Simulation summary

With r²SCAN, we obtain for V5Cr3 [P4/mmm] (+1% uniaxial strain along [110]) a lattice constant a of 2.911 Å, a lattice constant c of 11.73 Å, a density of 6.861 g/cm³, a mean distance to the nearest neighbour of 2.475 Å, a shortest distance from V to its first shell of neighbours of 2.463 Å and a longest distance from V to its first shell of neighbours of 3.018 Å. With HSE, we obtain for Pd5Cd [C2/m] an energy of formation of -0.27 eV/atom. With MACE-MPA-0 (machine-learned potential), we obtain for Ta4Au [Fmmm] an energy of formation of -0.05 eV/atom. Calculations on Ga2AlAs3 [Cm] with HLE17 yield a calculated smallest direct gap of 0.932 eV. With LDA, we obtain for Zr4Te5S3 [Cm] (remark: doubtful: the average over energy may be far from the value at the Fermi level itself, and can even change the other way) a density of states within about 0.4 eV of the Fermi level of 0.252 states/eV per atom. With HSE, we obtain for MoTiSe4 [C2/m] (on the lattice of HfTiSe4) a largest spin moment on one atom of 1.832 μB. Calculations on Ge4STe3 [R3m] with r²SCAN yield a volume of 26.5 Å³/atom. With HSE12s, we obtain for VPtGa [Cmcm] (-4.5% uniaxial strain along [010]) a net moment of 0.00 μB/atom.